Calculated properties

Al [Fm-3m], Sb migration by the vacancy mechanism, on Al's site, paired with a vacancy of Al by optB86b-vdW on r2SCAN geometries (remark: the same calculation in r2SCAN missed its lab check on differences between solutes) -> intrinsic diffusion activation energy (equilibrium vacancies) 0.77 eV, Ea for diffusion at constant cv 0.25 eV
RuTi [Pm-3m], chromium diffusing by the vacancy mechanism, on Ti's site, paired with a vacancy of Ti, rich limits set by the pure elements or spontaneous vacancies, ignoring other compounds by PBEsol on r2SCAN geometries (remark: the same calculation in r2SCAN missed its lab check; an upper bound; diffusion in real samples may be far faster) -> diffusion activation energy at the equilibrium vacancy concentration under Ru-rich conditions 4.83 eV, diffusion activation energy at the equilibrium vacancy concentration under Ti-rich conditions 6.34 eV
titanium monocarbide [Fm-3m], antimony diffusing by the vacancy mechanism, on C's site, paired with a vacancy of C, rich limits set by the pure elements or spontaneous vacancies, ignoring other compounds by PBEsol on r2SCAN geometries (remark: the same calculation in r2SCAN missed its lab check; diffusion in real samples may be far faster) -> diffusion activation energy at the equilibrium vacancy concentration under Ti-rich conditions 2.73 eV, diffusion activation energy at the equilibrium vacancy concentration under C-rich conditions 3.40 eV
iridium monosilicide [Pnma], tungsten diffusing by the vacancy mechanism, on Ir's site, paired with a vacancy of Ir, axes b < a < c, rich limits set by the pure elements or spontaneous vacancies, ignoring other compounds by RPBE on r2SCAN geometries (remark: the same calculation in r2SCAN missed its lab check; a lower path may be missing; diffusion in real samples may be far faster) -> diffusion activation energy at the equilibrium vacancy concentration under Ir-rich conditions 4.54 eV, diffusion activation energy at the equilibrium vacancy concentration under Si-rich conditions 3.22 eV
Hf [P63/mmc], K migration by the vacancy mechanism, on Hf's site, paired with a vacancy of Hf by PBEsol on r2SCAN geometries (remark: the same calculation in r2SCAN missed its lab check on differences between solutes) -> intrinsic diffusion activation energy (equilibrium vacancies) 2.95 eV, Ea for diffusion at constant cv 0.59 eV
dititanium nitride [P4_2/mnm], lanthanum diffusing by the vacancy mechanism, on Ti's site, paired with a vacancy of Ti, rich limits set by the pure elements or spontaneous vacancies, ignoring other compounds by PBEsol on r2SCAN geometries (remark: the same calculation in r2SCAN missed its lab check; diffusion in real samples may be far faster) -> diffusion activation energy at the equilibrium vacancy concentration under Ti-rich conditions 5.72 eV, diffusion activation energy at the equilibrium vacancy concentration under N-rich conditions 3.51 eV
titanium trialuminide [I4/mmm], yttrium diffusing by the vacancy mechanism, on Al's site, paired with a vacancy of Al, rich limits set by the pure elements or spontaneous vacancies, ignoring other compounds by RPBE on r2SCAN geometries (remark: the same calculation in r2SCAN missed its lab check; diffusion in real samples may be far faster) -> diffusion activation energy at the equilibrium vacancy concentration under Ti-rich conditions 2.76 eV, diffusion activation energy at the equilibrium vacancy concentration under Al-rich conditions 3.27 eV
niobium monocarbide [Fm-3m], osmium diffusing by the vacancy mechanism, on C's site, paired with a vacancy of C, rich limits set by the pure elements or spontaneous vacancies, ignoring other compounds by r2SCAN meta-GGA (remark: this method missed its lab check; diffusion in real samples may be far faster) -> diffusion activation energy at the equilibrium vacancy concentration under Nb-rich conditions 2.34 eV, diffusion activation energy at the equilibrium vacancy concentration under C-rich conditions 2.41 eV